First-principles data

At the HISS level, HfNb₂P₄W (Pmm2, orthorhombic) shows a theoretical band gap of 0.00 eV. At the WC level, Sr4SeS3 (Pm-3m) shows an energy of mixing from SrS and SrSe in the Fm-3m structure of 11.43 meV/atom.